IrRhZnSi (F$\bar{4}$3m, #216), (110) face, 10.4 Å film
functional: HSEsol
WF: 5.2 eV

Mo₁₂IrNiAl₂ (#25)
functional: r2SCAN+SOC
remark: doubtful: the average over energy may be far from the value at the Fermi level itself, and can even change the other way
electronic density of states near the Fermi level (within about 0.4 eV): 0.767 states/eV per atom

Cd$_3$Zn$_3$S$_4$Se$_2$ (P$\bar{4}$m2, #115), neutral Zn vacancy defect (next to 2 S and 2 Se), 24-atom cell, from the pure elements
functional: SOGGA11
remark: doubtful: it includes the strain energy of another functional's geometry
E$_{form}$: 3.7 eV

KBiSSe (R3m), (11-20) surface, 4.2 Å film
functional: DFT-r2SCAN
electron affinity: 2.1 eV